Computed values

With PBEsol, we obtain for hexagonal GaMg2 in P-62m, No. 189 an average DOS within approximately ±0.2 eV of the Fermi level of 0.331 states/eV per atom.
Calculations on the (11-20) surface of Ru2CoNi2Al3 in R3m (8.2 Å film) with r2SCAN yield an average DOS within approximately ±0.2 eV of the Fermi level of 0.521 states/eV per atom, a spin polarisation of the electronic states near the Fermi level of -23.17 % and a highest spin magnetic moment among all atomic sites of 2.228 μB.
Calculations on the (11-20) surface of SrPtAl2 in R-3m (10.8 Å film) with HSE06 (remark: doubtful) yield an average DOS within approximately ±0.2 eV of the Fermi level of 0.456 states/eV per atom.
With MS0, we obtain for the (001) surface of LaIr4B4 in P42/n (5.9 Å film) an average DOS within approximately ±0.2 eV of the Fermi level of 0.446 states/eV per atom.
Calculations on a (101) slab of tetragonal Mn5VTa4 in P4/mmm, No. 123 (8.8 Å film) with PBEsol yield an average DOS within approximately ±0.2 eV of the Fermi level of 0.850 states/eV per atom.
With HSE06, we obtain for the (10-11) surface of PtAg2 in P-3m1 (11.4 Å film) an average DOS within approximately ±0.2 eV of the Fermi level of 0.295 states/eV per atom.
Calculations on a (110) slab of tetragonal Sc3BC3 in P4/mmm, No. 123 (7.0 Å film) with LDA yield an average DOS within approximately ±0.2 eV of the Fermi level of 0.207 states/eV per atom.
With LDA, we obtain for a (100) slab of monoclinic Sc5GeTe5 in C2/m, No. 12 (12.1 Å film) an average DOS within approximately ±0.2 eV of the Fermi level of 0.436 states/eV per atom.
Calculations on a (11-20) slab of trigonal InCuAg4 in P3m1, No. 156 (5.9 Å film) with HSE12 (remark: doubtful) yield an average DOS within approximately ±0.2 eV of the Fermi level of 0.289 states/eV per atom.
Calculations on a (10-10) slab of hexagonal AlCu5 in P-62m, No. 189 (11.5 Å film) with r2SCAN yield an average DOS within approximately ±0.2 eV of the Fermi level of 0.359 states/eV per atom.
With r2SCAN, we obtain for the (10-11) surface of GeSb2Te4 in R-3m (3.7 Å film) an average DOS within approximately ±0.2 eV of the Fermi level of 0.505 states/eV per atom.
Calculations on a (101) slab of tetragonal NiPdLa4 in P4/mcc, No. 124 (9.5 Å film) with WC yield an average DOS within approximately ±0.2 eV of the Fermi level of 1.262 states/eV per atom.
Calculations on a (110) slab of tetragonal Zn2CuTi3 in P4/mmm, No. 123 (7.8 Å film) with HSE06 yield an average DOS within approximately ±0.2 eV of the Fermi level of 0.872 states/eV per atom.
Calculations on a (110) slab of tetragonal Ru3NbTaTi in P4mm, No. 99 (6.5 Å film) with PBEsol (remark: doubtful) yield an average DOS within approximately ±0.2 eV of the Fermi level of 0.898 states/eV per atom.
Calculations on the (111) surface of RhNi3 in Pm-3m (4.1 Å film) with rVV10 yield an average DOS within approximately ±0.2 eV of the Fermi level of 1.618 states/eV per atom, a spin polarisation of the electronic states near the Fermi level of -69.58 %, a highest spin magnetic moment among all atomic sites of 0.976 μB, a magnetocrystalline anisotropy energy (positive for an easy axis) of 0.143 meV per atom, a magnetocrystalline anisotropy constant times film thickness, K·t (positive for an easy axis) of 0.798 mJ/m² and an orbital magnetic moment of the most magnetic element of 0.087 μB.
Calculations on tetragonal SnGaAu2La in P4/nmm, No. 129 with r2SCAN yield an average DOS within approximately ±0.2 eV of the Fermi level of 0.357 states/eV per atom.
With r2SCAN, we obtain for CaPtAl in P-62m an average DOS within approximately ±0.2 eV of the Fermi level of 0.409 states/eV per atom.
With r2SCAN, we obtain for a (001) slab of orthorhombic Al2MnGe in Cmcm, No. 63 (7.9 Å film) an average DOS within approximately ±0.2 eV of the Fermi level of 0.276 states/eV per atom, a spin polarisation of the electronic states near the Fermi level of 42.08 % and a highest spin magnetic moment among all atomic sites of 1.157 μB.
With PBEsol, we obtain for a (110) slab of orthorhombic Pt5Co4Fe in Pmmm, No. 47 (8.6 Å film) an average DOS within approximately ±0.2 eV of the Fermi level of 1.096 states/eV per atom, a spin polarisation of the electronic states near the Fermi level of -60.67 % and a highest spin magnetic moment among all atomic sites of 3.081 μB.
With v2-sregTM, we obtain for the (100) surface of CaAuIn in Pnma (14.6 Å film) an average DOS within approximately ±0.2 eV of the Fermi level of 0.494 states/eV per atom.
Calculations on a (100) slab of orthorhombic Bi2SnAu in Pmmn, No. 59 (7.8 Å film) with r2SCAN+SOC (remark: doubtful) yield an average DOS within approximately ±0.2 eV of the Fermi level of 0.569 states/eV per atom.
With HSE06, we obtain for a (110) slab of IrW (about 8 Å thick, with Pt for the outermost Ir) an average DOS within approximately ±0.2 eV of the Fermi level of 0.514 states/eV per atom.
With MS-PBEl, we obtain for orthorhombic AuTa2 in Fmmm, No. 69 an average DOS within approximately ±0.2 eV of the Fermi level of 0.608 states/eV per atom and a mean Fermi velocity ⟨v_F⟩ of 5.137 10⁵ m/s.
Calculations on tetragonal AuPtCa4 in P4/mmm, No. 123 with vdW-DF-C09 yield an average DOS within approximately ±0.2 eV of the Fermi level of 0.436 states/eV per atom, a Hill-averaged shear modulus G_H of 12.96 GPa, an E_Hill of 35.52 GPa, an elastic constant C11 of 62.45 GPa, an elastic constant C12 of 48.80 GPa and an elastic constant C13 of 25.59 GPa.